Calculated properties

With r²SCAN on HSE06 geometries, we obtain for Os on Ge's site in rutile GeO2 (P42/mnm) (charge +1, spin 3/2, about D2h symmetry, nucleus: Ge with 6 O at 1.84 to 1.91 Å, 2.94 Å from the atom with the most spin, mean of 2 alike) (remark: the ground state is unsure; the isotropic part lacks core polarization) a ⁷³Ge Fermi contact hyperfine interaction of -12.1 MHz and a b(⁷³Ge) (hyperfine tensor with A∥ = a + 2b) of -0.41 MHz.
Calculations on the C-N pair (C(Ge)–N(Ge)) in diamond-cubic germanium (at the measured lattice, charge -2, spin 1/2, about C1 symmetry, nucleus: Ge with 4 Ge at 2.46 to 2.52 Å, 5.59 Å from the atom with the most spin) with DD-PBE0 on HSE06 geometries (remark: probably depends on the cell's size; the isotropic part lacks core polarization) yield a ⁷³Ge Fermi contact hyperfine interaction of -11.3 MHz and a b(⁷³Ge) (hyperfine tensor with A∥ = a + 2b) of -1.40 MHz.